Computed values

Formula	Symmetry	System	Theory	Result
Co₄B₃	C2/c, #15	(100) in-plane biaxial strain of +3%, no out-of-plane cell relaxation	DFT-PBE	mean NN distance 1.999 Å; shortest B nearest-neighbour distance 1.891 Å; d_max from B to its first coordination shell 2.572 Å
AlScAs₂	P3m1, #156	at a pressure of 4 GPa	PET-OMat-S (machine-learned potential)	volume 24.6 Å^3/atom